Simulation summary

Formula & Symmetry & Case & Method & Remark & Result \\
\hline
ordered Ta$_{0.5}$Nb$_{1.5}$Se & P4mm & under biaxial strain of +1.5% in the (001) plane & r2SCAN+D3(BJ) & - & volume 19 Å³ per atom \\
La2PAs & R-3m & - & r2SCAN meta-GGA & - & energy of formation -1.8 eV per atom \\
SrBaCs$_2$F$_6$ & Fm$\bar{3}$m & - & DFT (PBEsol) & - & volume 23 Å³ per atom \\
CsLiAg2Br4 & I222 & - & HSE06 hybrid DFT & - & highest zone-centre vibration of the computed cell 287.4 cm⁻¹ \\
GaSn2 & C2/m & - & r2SCAN+D3(BJ)-ATM & - & density of states within about 0.2 eV of the Fermi level 0.461 states/eV per atom; mean Fermi velocity 12.58 10⁵ m/s \\
NiCoGeSi & Pmc2$_1$ & - & DFT (PBEsol) & - & elastic Debye temperature 468.0 K \\
GaIn$_4$AsSb$_4$ & R3m & pressure: 1.5 GPa & DFT (PBEsol) & without LO-TO splitting & top optical phonon 213 cm⁻¹ \\
SnCoMg$_2$ & P6$_3$/mmc & +2% strain along [11$\bar{2}$0], no Poisson relaxation & DFT (PBEsol) & - & density of states within about 0.2 eV of the Fermi level 0.604 states/eV per atom; energy relative to the unstrained cell 3.758 meV/atom; uniaxial stress, positive in tension 3.062 GPa \\